Computed values

When LaNiRhB2C in I-4m2, No. 119 is calculated with r2SCAN, the CIELAB lightness L* is 76, the CIELAB red-green coordinate a* is 0.00, the b* value is -2 and the metric chroma C*ab is 2.
When Y2Co3Ni in R-3m, No. 166 is calculated with r2SCAN (remark: metallic, and in good metals electrons carry most of the heat), the Pugh's ratio B/G is 2.45, the longitudinal speed of sound is 4.84 km s⁻¹, the transverse wave speed cT is 2.49 km s⁻¹, the average sound speed v_avg is 2.79 km s⁻¹, the θ_Debye is 333 K and the minimum lattice thermal conductivity κ_min is 0.88 W/mK.
We ran r2SCAN on Nb8PdGe2Sb4 in I-42m, No. 121 and found that its modulus of rigidity (G) is 76.5 GPa, its Young's modulus (Y) is 198 GPa, its transverse contraction ratio is 0.29, its crystallographic density Dx is 8.82 g/cm^3, its bulk modulus is 160 GPa and its universal anisotropy index A^U is 0.10.
When Sr8CaP6 in R-3, No. 148 is calculated with r²SCAN+rVV10, the CBM effective mass is 0.47 mₑ.
When RbCuCrTe2Se in P2_1/m, No. 11 is calculated with r²SCAN+rVV10, the total magnetic moment per atom is 0.42 μB/atom.
When HfFe4P12 in Im-3, No. 204 is calculated with r2SCAN, the enthalpy of formation is -0.43 eV atom⁻¹.
We ran r2SCAN on CaRhP in P213 and found that its average volume per atom is 19.6 A^3/atom.
We ran r²SCAN+rVV10 on ZrAtBr2 in Ama2 and found that its g(EF) is 0.11 per eV per atom.